Simulation summary

Q: What does r²SCAN+rVV10 give for defect chalcopyrite HgGa2S4?
A: The magnetic moment per atom is 0.0 μ_B/atom.

Q: What does r2SCAN give for La3Ni2In3 [C2/m]?
A: The magnetic moment per atom is 0.0 μ_B/atom.

Task: estimate the r²SCAN+U result for Li5NiO4 [#41].
Answer: magnetic moment per atom 0.0 μ_B/atom

Task: estimate the r2SCAN result for Zr4MnCu [#97].
Answer: magnetic moment per atom 0.0 μ_B/atom

Task: estimate the r²SCAN+rVV10 result for Nb3MoRu [#63].
Answer: magnetic moment per atom 0.0 μ_B/atom

Q: What does r²SCAN+rVV10 give for Sr(SH)I [#186]?
A: The magnetic moment per atom is 0.0 μ_B/atom.

Q: What does r2SCAN give for Mn2Fe3Ga3 [#12]?
A: The magnetic moment per atom is 0.3 μ_B/atom.

Q: What does HSE06 give for rock-salt AgF [#225]?
A: The magnetic moment per atom is 0.0 μ_B/atom.

Task: estimate the r2SCAN result for PuRhB4 [#55].
Answer: magnetic moment per atom 0.0 μ_B/atom

Task: estimate the r²SCAN+U result for BiNiO(AsO4) [#2].
Answer: magnetic moment per atom 0.0 μ_B/atom

Q: What does r2SCAN give for orthorhombic LaGaO3 [#62]?
A: The magnetic moment per atom is 0.0 μ_B/atom.

Task: estimate the r2SCAN result for Ti4GaC2 [#166].
Answer: magnetic moment per atom 0.0 μ_B/atom